Crystal, Space group, Case, Method, Remark, Result
MoSi₂, "I4/mmm, No. 139", "free-standing (110) slab, 0.68 nm thick,, 3 layers of atoms, upper face decorated with ordered chlorine adatoms (5.6 nm⁻²), J ∥ [11̄1̄], T = 300 K", PBEsol on rescaled r²SCAN geometries, not checked against measurements, ballistic conductance per width 5.88 G₀/nm; ballistic conductance per cross-sectional area 0.672 ×10¹⁵ S/m²; ratio to the bulk's ballistic conductance per area 4.32; ratio to the bulk's conductivity (at the same constant relaxation time) 2.29; ratio to the clean film's ballistic conductance (along the same crystal direction) 1.10
Ta(CH₃O)₃(NH)(ads) → Ta(CH₃O)₂(NH)(ads) + CH₃O(ads) on ε-TaN(101̄1) (N termination), -, -, rev-vdW-DF2, this method missed its lab check, activation barrier from the adsorbed reactant 0.58 eV
hydrogen–potassium neutral-atom pair in isolation, -, best candidate found for the electronic ground state, scalar-relativistic r²SCAN, -, energy of the next electron configuration found above the lowest (1 Å apart) 0.51 eV; energy of the next electron configuration found above the lowest (1.1 Å apart) 0.98 eV
GaN (P63mc) with Ge on 2.78% of the Ga sites (1.2×10²¹ cm⁻³), -, "periodic array of neutral dopants, at the undoped r2SCAN lattice, no spin-orbit coupling", LAK on r²SCAN geometries, not checked against measurements, Fermi level above the conduction band edge (undoped host with as many electrons in jellium) 1.304 eV
"Si₂₈B₆P₄O₇₅ glass (a borophosphosilicate with Si, B and P in the atomic proportions 14:3:2)", -, "one NH3 molecule, in the ring of 9 Si, 1 P and 10 O forming one cell's limiting constriction, whose centre lies 2.12 Å from the nearest atom of the undistorted network, shortest contact 1.93 Å for H···O", r²SCAN+rVV10, not checked against measurements; the glass is a bond-switching model; a lower path may be missing, "barrier to permeation (highest point of the easiest path through the glass, relative to the free gas) 0.56 eV; barrier to diffusion (highest point of the easiest path through the glass, relative to the lowest site) 1.52 eV; zero-point correction to the barrier to permeation 0.12 eV"
"H2O adsorbed on Si(100)-(2×1), with one NH2 and one H on each dimer, and every NH2 on the same side of the row", -, "coverage 0.85 per nm², intact", r²SCAN+rVV10, -, deformation energy of the surface 0.10 eV; deformation energy of the adsorbate 0.01 eV; interaction energy of the deformed adsorbate and surface -0.66 eV; nonlocal dispersion term of the adsorption energy -0.11 eV; zero-point energy change on adsorption 0.08 eV; highest harmonic wavenumber of the adsorbate 3830 cm-1
zinc-blende GaAs, "F4̄3m, No. 216", "Mo at the Ga position, net charge -1 e", PBEsol, "from a small supercell, whose images affect the defect strongly; sensitive to a small gap between the defect's levels", on-site force constant of Mo (in any direction) 18.2 eV/Å²
4H-SiC, "P6₃mc, No. 186", "S at the C position, 4H, C(h) site, neutral defect, directionally averaged", r²SCAN + T-matrix and Boltzmann transport, this method missed its lab check, threshold defect concentration (lowering the lattice thermal conductivity at 300 K by 10%) 7.8e+18 cm⁻³; threshold defect concentration (lowering the lattice thermal conductivity at 300 K by 50%) 1.6e+20 cm⁻³
Mo, "Im3̄m, No. 229", "free-standing (100) slab, 0.63 nm thick,, slab of 4 atomic layers, ordered F adlayer (10.1 atoms/nm²) on the top surface", r²SCAN, -, height of F above the film's highest atom 1.43 Å; shortest distance from adsorbed F to Mo 2.13 Å
gas-phase complex formed between MoOCl₃ and CH₃OH prior to the addition step that gives Mo(CH₃O)(OH)Cl₃, -, spin doublet, r²SCAN-D4//ωB97X-D3(BJ), not checked against measurements, enthalpy at 298 K relative to the separated reactants -95.0 kJ/mol
reaction Ti(cyclo[CCHCHCHCH])Cl3* → TiCl3* + cyclo[CCHCHCHCH]* on Al-terminated γ-TiAl(110), -, -, rev-vdW-DF2, -, Ti-C distance in the transition state (breaking bond) 3.36 Å; magnitude of the transition state's imaginary frequency (rigid slab) 12 cm-1; net Bader charge on the adsorbate in the transition state -2.47 e; zero-point correction to the forward barrier -0.03 eV
Bi₃SbTe₆, "R3̄m, No. 166", "Al at an interstitial site, atomically ordered alloy, each species in equilibrium with its pure elemental phase", r²SCAN+rVV10 with HSE06 band edges, a lower state may be missing; not checked against measurements, formation energy with Fermi level in mid gap 0.04 eV; most stable charge with Fermi level in mid gap 3 e
"loss of one H atom from adsorbed CH₂CHCH to the Al/Rh-terminated RhAl(110) surface, leaving CHCHCH* and H*", -, -, harmonic transition-state theory on RPBE//rev-vdW-DF2, -, "log10 of the forward rate constant in s⁻¹ (200 °C) 7.2; log10 of the forward rate constant in s⁻¹ (300 °C) 8.2; log10 of the forward rate constant in s⁻¹ (400 °C) 9.0; log10 of the backward rate constant in s⁻¹ (300 °C, per site at unit coverages) 8.8"
polar orthorhombic (Pca21) Hf0.5Zr0.5O2 with Ba on 3.12% of the cation sites and compensating vacancies on 1.56% of the O sites, -, "(001) film at -2% biaxial strain, one quasi-random Zr16Hf15BaO63 cell, single domain, axis 1 the long one and 3 along the polarization as counted from fluorite", LDA, not checked against measurements, piezoelectric constant e31 -0.64 C/m²; piezoelectric constant e32 -1.80 C/m²; piezoelectric constant e15 0.00 C/m²; piezoelectric constant e24 0.79 C/m²
dissociation of SiF(NH₂)₃ into Si(NH₂)₃ and F in the gas phase, -, -, r²SCAN-D4//ωB97X-D3(BJ), not checked against measurements, bond dissociation energy at 0 K 6.86 eV
reaction of the OH⁻ anion with GeH₂(SiH₃)–SiH₃ (model compound for SiGe) that cleaves the Ge–Si linkage in water, -, "extra explicit H2O: 3, etchant: 1 mol/L, pathway: direct, no adduct", PBE0-D3(BJ)/SMD//B3LYP-D4, this method missed its lab check; ωB97M-V's barriers for Ge and SiGe are far above those from measured etch rates, "Gibbs energy barrier at 25 °C (largest rise from the reactants or any minimum reached first) 125.1 kJ/mol; log10 of the Eyring rate per bond in s⁻¹ (25 °C, 1 mol/L of etchant) -9.1"
in-layer Ni interstitial in free-standing InSe monolayer, -, -, r²SCAN+rVV10, -, most stable charge with Fermi level in mid gap 0.00 e
rutile cell of 8 TiO₂ formula units in which 1 Al and 1 Ta occupy Ti sites, -, "most stable candidate in the search, (101) layer of P1 symmetry locked in plane to the MoO₂ lattice", DD-PBE0 on r²SCAN+rVV10 geometries, not checked against measurements; for one orientation of the dopants, calculated band gap 3.63 eV
CH3OH adsorbed on Si-terminated MnP-type RhSi(011) (axes b < a < c), -, -, detailed balance with unit sticking on rev-vdW-DF2, this method missed its lab check on binding energies, log10 of the desorption rate constant in s⁻¹ (200 °C) 7.3; log10 of the desorption rate constant in s⁻¹ (300 °C) 8.8; log10 of the desorption rate constant in s⁻¹ (400 °C) 9.8
manganese–copper neutral-atom pair in isolation, -, "zero of energy at infinitely separated atoms, lowest electronic state obtained", scalar-relativistic Hartree-Fock, not checked against measurements, interaction energy (2 Å apart) 1.543 eV; interaction energy (2.2 Å apart) 0.574 eV
[Au(NH₃)₂(OH)(H₂O)]²⁺ complex in water, -, "square-planar configuration, multiplicity 1", ωB97M-V/SMD//B3LYP-D4 with no outer waters, -, Wiberg bond order from Au to ammonia 0.43; Wiberg bond order from Au to hydroxide 0.60; Wiberg bond order from Au to water 0.27
an extra N atom in amorphous TaN, -, mean over cells, r²SCAN, "not checked against measurements; the glass itself settled at a site, which makes this unsure; a most stable site has a host atom moved to another place, and a lower one may have been missed; exchange with the host's own atoms wasn't searched, and may be easier; a learned potential made the glass", zero-point correction to the activation energy of diffusion -0.03 eV
trigonal YOF, -, B at the Y position, HSE06, this charge state isn't settled, "distance from the B atom to its nearest neighbour, O (charge +4) 1.35 Å; displacement of the B atom from the lattice site (charge +4) 1.32 Å; distance from the B atom to its nearest neighbour, O (charge +3) 1.42 Å; displacement of the B atom from the lattice site (charge +3) 1.08 Å; distance from the B atom to its nearest neighbour, O (charge +2) 1.45 Å; displacement of the B atom from the lattice site (charge +2) 0.98 Å"
amorphous Ga-Zn oxide (Ga:Zn = 5:1), -, "O atom (bonded to 2 Ga and 2 Zn at 1.90 to 2.12 Å), defect-free, quenched sample 1", LAK on r²SCAN geometries, such values missed their lab check; a learned potential made the glass, quadrupole coupling C_Q of ¹⁷O 2.28 MHz